Computed values

According to PBEsol on HSE06 geometries, the Hᵢ-Ca_Hf complex in monoclinic HfO₂ (space group P2₁/c) (charge 0, spin 1/2, about C1 symmetry, nucleus: Hf with 7 O at 2.07 to 2.16 Å, 2.07 Å from the atom with the most spin) (remark: this charge is never the stable one; the isotropic part lacks core polarization) has a ¹⁷⁷Hf isotropic hyperfine parameter a_iso of -17.5 MHz and a ¹⁷⁷Hf anisotropic hyperfine parameter b (A∥ = a + 2b) of 0.59 MHz.

At the HSE06 level, a Ge_Hf center in zircon-type HfSiO₄ (charge +1, spin 1/2, about C1 symmetry, nucleus: Hf with 8 O at 2.06 to 2.37 Å, 2.16 Å from the atom with the most spin) (remark: the isotropic part lacks core polarization) shows a ¹⁷⁷Hf isotropic hyperfine parameter a_iso of -16.5 MHz and a ¹⁷⁷Hf anisotropic hyperfine parameter b (A∥ = a + 2b) of 0.51 MHz.

At the PBEsol on HSE06 geometries level, the Ta_Hf-N_O complex in ordered Hf₀.₅Zr₀.₅O₂ (space group Pc) (polar orthorhombic phase, Hf and Zr in alternate (001) planes, charge +1, spin 1/2, on the O site with 2 Hf and 1 Zr at a mean 2.11 Å, about C1 symmetry, nucleus: Hf with 6 O at 2.03 to 2.24 Å and 1 N at 2.25 Å, 2.25 Å from the atom with the most spin) (remark: hardly checked against measurements for such a metal; this charge is never the stable one; the isotropic part lacks core polarization) shows a ¹⁷⁷Hf isotropic hyperfine parameter a_iso of -13.2 MHz and a ¹⁷⁷Hf anisotropic hyperfine parameter b (A∥ = a + 2b) of -0.43 MHz.